DFT results

With ωB97M-V/C-PCM//B3LYP-D4, we obtain for hydrolytic cleavage of the silicon–oxygen bond of the SiO2 model compound Si(OSiH3)F2-OSiH3 facilitated by aqueous H2SO4 (associative mechanism, 3 additional explicit waters, preformed etchant complex at 1 mol/L) (remark: this method missed its lab check) a ΔG‡(25 °C, largest rise from reactants or any earlier minimum) of 60.8 kJ mol⁻¹ and a log10 k (Eyring, per bond, k in s⁻¹, 25 °C, 1 M preassociated etchant) of 2.1.
With ωB97M-V//ωB97X-D3(BJ), we obtain for gaseous TaCl4(dmae) (name: tetrachloro(2-dimethylaminoethoxo)tantalum) a proportion of Cl 3p character in the vertically ionised molecular orbital of 98 % and an rms radius of the hole orbital for vertical ionization of 2.3 Å.
Calculations on the first transition state in the aqueous cleavage of the Si-O bond of Si(OH)2F-OSiH3 (a cluster model of SiO2) by acetic acid (3 further explicit waters, etchant at 1 mol/L, associative path; at this point: Si-O forms and 2 H transfers) with B3LYP-D4/C-PCM yield a Si(central)–O(leaving) bond length of 1.638 Å, a magnitude of the imaginary wavenumber of 615 cm⁻¹, a length of the partially formed Si-O bond of 1.947 Å and an angle between the forming bond and the leaving-group bond of 88 deg.
With PBE0-D3(BJ)//ωB97X-D3(BJ), we obtain for F atom elimination from GaFBr2 upon gas-phase electron capture to leave the GaBr2⁻ anion (remark: not checked against measurements) a thermodynamic threshold (T = 0 K) of 1.90 eV.
With DFT-r2SCAN, we obtain for an O atom (bonded to 2 In and 1 Zn; to 3 In and 1 Zn without the defect; 2.82 Å from the defect) at interstitial H (charge -1; as H on metal; nearest metals Zn at 1.6 Å, In at 1.9 Å, In at 2.9 Å, Zn at 3.1 Å and In at 3.5 Å) in amorphous ternary oxide containing indium and zinc in a mole ratio of 5 to 1 (remark: not checked against measurements; a learned potential made the glass; usually not the lowest form at this charge; without the cell's charged background, about 0.2 eV higher per unit of positive charge; with the core hole its sign may differ) an O 1s XPS binding energy shift (initial-state approximation) referenced to the mean of all O sites in the defect-free film of -0.18 eV and an initial-state O 1s core-level shift (CLS) from the same atom's binding energy in the pristine structure of -0.37 eV.
With rev-vdW-DF2, we obtain for solid Ba(C5Me5)2(C4H13N3) (C4H13N3 has SMILES NCCNCCN) (molecular crystal, sp. gr. C2/c, Z_prim = 4, one ordered configuration of the disordered crystal) a ρ_calc of 1.373 g/cm3 and a lattice constant along the unique axis of 19.990 Å.
Calculations on the CsCl-type RuAl(110) / C11b WSi2(110) junction (listed from the bottom up, matched at 11:8 surface cells, strained by up to 2.1%, each crystal's close-packed rows turned from the last one's by 13°) with DFT-PBEsol (remark: the same calculation in r2SCAN missed its lab check; an idealized interface) yield a Wad (WSi2 on RuAl) of 4.07 J/m².
Calculations on a proton bound to O at the head-to-tail 90° domain wall on (101) in tetragonal PbTiO3 (charge +1, defect at (0.5, 0.5, 0) of the non-polar parent's cell, one defect per 89 Å² of wall) with PBEsol on r2SCAN+rVV10 geometries (remark: not checked against measurements; a lower bound) yield an energy barrier for moving the defect-free domain wall over the same wall area of 0.047 eV.
With r2SCAN+rVV10, we obtain for Sc-substituted wurtzite GaN (66.7% cation-site substitution) (stress-free, single Sc32Ga16N48 special quasirandom structure, collective polarization reversal through the hexagonal-BN-like intermediate) a Ps along c (ΔP/2) of 38.2 μC cm⁻², an average anion displacement relative to the cations of 0.346 Å and an average dynamical charge per anion along the switching path of -3.48 e.
Calculations on the reaction CCHCHCCCHO* + O* → CCHCHCCCO* + OH* on the Mo(111) surface with rev-vdW-DF2 (remark: not checked against measurements) yield a surface reaction energy ΔE, each adsorbate in its own cell of 0.35 eV.
With HSE06+D3(BJ)//r2SCAN+rVV10, we obtain for Mo ad-cluster of 6 atoms on a freestanding MoS2 sheet one layer thick, lacking one in 16 of its top S atoms (adsorbed without reacting with the surface) (remark: the same calculation in r2SCAN+rVV10 missed its lab check; the program warned about an electronic state; the flat form isn't level) an energy of the heaped or upright form less the flat-lying form of -0.12 eV.
With r2SCAN+rVV10 on rev-vdW-DF2 geometries, we obtain for an ordered monolayer of the carboxylic acid C3H6O2 (R-COOH → RCOO* + H*, R = ethyl, H* on a surface anion) on (-111) face of bare monoclinic HfO2 (grafting density 4.58 molecules/nm², 2 per simulation cell) (remark: this kind of calculation missed its lab check; such changes were mostly too negative) a change in work function after coating, taken as the vacuum-level step with band bending neglected of -1.53 eV.
With ωB97M-V//ωB97X-D3(BJ), we obtain for gaseous TaCl2(OiPr) (name: dichloro(isopropoxo)tantalum) (remark: not checked against measurements; spin-contaminated) an EA (adiabatic) of 0.72 eV.
With rev-vdW-DF2, we obtain for CH2NH2(ads) on CoAl(110) with Al/Co termination a d_min(C–Co), adsorbate C to surface Co of 2.03 Å, a d_min(C–Al), adsorbate C to surface Al of 2.45 Å, a d_min(H–Co), adsorbate H to surface Co of 1.72 Å, a d_min(N–Al), adsorbate N to surface Al of 2.02 Å, a largest C-H bond length inside the adsorbate of 1.18 Å and a C–N bond length in the adsorbate of 1.51 Å.
Calculations on the band of the O-H stretch of hydrogen-bonded OH bonded to two Al and Hf (2 modes per cell) at the reacting site after the step O-H* + HfCl4 → O-HfCl3* + HCl on hydroxylated α-Al2O3(0001), with 15.3 bridging OH per nm² (1.4 nm² cell) with rev-vdW-DF2 (remark: the product may have lower forms) yield a mean internuclear distance r of the bonds taking part in the stretch of 1.000 Å.
With HSE06-D3(BJ)//r2SCAN+rVV10 with a CCSD(T) cluster correction, we obtain for the etch step (*C)3SiH + CH3(g) → (*C)3Si• + CH4(g) (CH3• taking H) on 4H-SiC(0001), with one H on each top Si atom (0.98 nm² cell) (remark: not checked against measurements; on the hexagonally stacked one of this polytype's two terraces) an E_ads = E(surface + reactant) − E(surface) − E(reactant) of -0.10 eV, a net energy change from isolated reactants to isolated products of -0.63 eV, a ΔE (separated reactants → adsorbed products) of -0.73 eV and a desorption energy of the gas-phase product of 0.10 eV.
Calculations on gaseous FeH(CO)3⁺ (triplet, cation of: tricarbonylhydridoiron) with r2SCAN-D4//ωB97X-D3(BJ) (remark: the singlet is spin-contaminated, so the true gap is probably about twice this) yield a singlet–triplet splitting ΔEST (singlet minus triplet, no ZPE) of 0.31 eV.
Calculations on an O atom (bonded to 2 In and 2 Zn; 3.36 Å from the defect) at an O vacancy holding one H (charge -1; as H on metal; the missing O was bonded to 2 In and 2 Zn; nearest metals In at 1.7 Å, Zn at 1.8 Å, In at 2.1 Å, Zn at 2.3 Å and Ga at 3.4 Å) in low-density a-InGaZnO4 model with ρ = 5.24 g·cm⁻³ with DFT-r2SCAN (remark: such values missed their lab check; a learned potential made the glass; it may ionize in a larger cell; metals trap two of the electrons, and in HSE06 such forms are almost never as stable as charge +1) yield a ¹⁷O quadrupole coupling constant (C_Q) of 2.01 MHz and an asymmetry ηQ of the quadrupole coupling tensor of 0.73.
With r2SCAN+rVV10//rev-vdW-DF2, we obtain for the dissociation of adsorbed AlCl into adsorbed Al and Cl on Rh(111) (remark: this method puts whole depositions too far uphill; the slab's lower magnetic state isn't used) a surface reaction energy ΔE, each adsorbate in its own cell of 0.48 eV.
With r2SCAN + Landauer transport, we obtain for interstitial H at the Σ5 (210)[001] symmetric tilt grain boundary in L12 Al3Sc (0.89 solute atoms per nm²) (remark: this method missed its lab check on pure metals' clean boundaries; may not be converged) an additional specific resistance due to the solute of 0.11 fΩ m², an area-normalized resistance of 1.64 fΩ m², a mean electron reflectivity of 48.6 % and a Landauer conductance per unit cross-sectional area of 0.2960 ×10¹⁵ S/m².
Calculations on the reaction Co(iPr-dad)* → Co* + iPr-dad* on Si-terminated CoSi2(111) (iPr-dad: 1,4-diisopropyl-1,4-diazabutadiene) with optB88-vdW//rev-vdW-DF2 (remark: this method puts whole depositions too far uphill) yield a surface reaction energy ΔE, each adsorbate in its own cell of 0.16 eV.
With DFT-r2SCAN, we obtain for a Ga atom (bonded to 4 O; 3.02 Å from the defect) at interstitial H (charge -1; as a hydroxyl; nearest metals Zn at 2.4 Å, Ga at 2.4 Å, Zn at 2.4 Å, Zn at 2.7 Å and Zn at 2.7 Å) in amorphous ternary oxide containing gallium and zinc in a mole ratio of 1 to 2 (remark: such values missed their lab check; a learned potential made the glass; metals trap two of the electrons, and in HSE06 such forms are almost never as stable as charge +1) a NQCC C_Q for Ga-71 of -18.0 MHz and an asymmetry ηQ of the quadrupole coupling tensor of 0.71.
With r2SCAN with semicore states, we obtain for an O atom (bonded to 2 Ga and 2 Zn at 1.87 to 2.15 Å) in amorphous ternary oxide containing gallium and zinc in a mole ratio of 2 to 1 (quenched structure 1, no defects) (remark: such values missed their lab check; a learned potential made the glass) a ¹⁷O quadrupole coupling constant (C_Q) of 2.08 MHz.
With harmonic transition-state theory on RPBE//rev-vdW-DF2, we obtain for SiH3CH3* → CH3* + SiH3* on Cu(111) (remark: a lower path, on which other bonds change too, may exist) a log10 of the reverse rate coefficient in s⁻¹ per surface site at 300 °C, for unit coverages of the reacting species of 2.0 and a log₁₀ of the surface reaction probability per collision from the gas phase at 300 °C of -22.0.
Calculations on tin incorporated on the germanium sublattice in argutite (GeO2) with DFT-HSE06 yield a r_min(Sn–O), charge state q = 0 of 2.01 Å and a Sn displacement from the ideal lattice site, charge state 0 of 0.00 Å.
Calculations on an O atom (bonded to 2 In and 2 Ga; 3.37 Å from the defect) at interstitial H (charge -1; as H on metal; nearest metals In at 1.8 Å, In at 2.7 Å, In at 2.7 Å, In at 3.1 Å and In at 3.1 Å) in amorphous In-Ga-Zn oxide (In:Ga:Zn = 10:1:1) with DFT-r2SCAN (remark: not checked against measurements; a learned potential made the glass; usually not the lowest form at this charge; without the cell's charged background, about 0.2 eV higher per unit of positive charge; with the core hole its sign may differ) yield an O 1s XPS binding energy shift (initial-state approximation) referenced to the mean of all O sites in the defect-free film of -0.19 eV and an initial-state O 1s core-level shift (CLS) from the same atom's binding energy in the pristine structure of -0.05 eV.
With ωB97M-V//r2SCAN+rVV10, we obtain for SiCl4 at the mono-H-terminated Si(111) surface, one H per topmost Si (molecular adsorption, coverage 0.87 nm⁻²) (remark: not checked against measurements) an energy of adsorption, negative when adsorption is favorable of -0.34 eV.
With r2SCAN ΔSCF on r2SCAN+rVV10 geometries, we obtain for a C atom (in C5H9N2, which has no bond to the surface; bonded to H and 2 N) of reacted 1,3-dimethylimidazol-2-ylidene (turned into C5H9N2 (with H from the slab, with no bond to the surface)) on TiN(111), with a full layer of O in the places of the next N, and H on one O in three (coverage 1.08 per nm²) (remark: not checked against measurements; an idealized termination; other products may be lower; a charge-transfer final state, so the main line may lie higher) a core-level C 1s binding-energy shift (relative to C bonded to 2 N in gaseous IMe, after adding the adsorbate-free surface's work function) of 0.41 eV and a final-state (screening) part of the C 1s shift (relative to C bonded to 2 N in gaseous IMe, after adding the adsorbate-free surface's work function) of -3.45 eV.
With scalar-relativistic PBE0, we obtain for the isolated neutral Ni–I diatomic system (for the lowest-energy unrestricted determinant found) (remark: unlike r2SCAN's) a number of excess majority-spin electrons at a distance of 0.35 Å of 3.
With CCSD(T)//ωB97X-D3(BJ), we obtain for the reaction of TiCl4 with N2H4 to form Ti(NH2NH)Cl3 and HCl in the gas phase (remark: the same calculation in ωB97M-V missed its lab check on transition metals' reaction enthalpies) an enthalpy change from reactants to products at 298 K of -2.4 kJ mol⁻¹.
With LC-ωPBE-D3(BJ)/SMD//B3LYP-D4 with no outer waters, we obtain for the reaction of aqueous [Pb(H2O)6]2+ with Cl- to form [PbCl(H2O)3]+ and 3 H2O (remark: the same calculation in ωB97M-V/SMD missed its lab check; the method's mean absolute error on like measurements is 8.8 log units) a log10 of the stability constant at 25 °C of 11.7.
With optB88-vdW//rev-vdW-DF2, we obtain for the reaction Ru(EtCp)2* + H* → Ru(EtCp)* + EtCpH* on Ru(0001) precovered with 5.0 H per nm² (1.59 nm² cell, EtCpH: 1-ethylcyclopentadiene) (remark: the same calculation in rev-vdW-DF2 missed its lab check on clean surfaces' barriers; the search may have missed a lower arrangement of the layer; only an estimate, as no saddle converged) an activation energy relative to the separately adsorbed reactants of 1.94 eV.